Computed values

Crystal, Case, Method, Shortest bond from adsorbate O to surface Ta [Å]
H2O2(ads) on clean Ta(110), "coverage 0.81 per nm², reacted: split into 2 × OH (on Ta), 1 O-O bond opened", rev-vdW-DF2, 2.20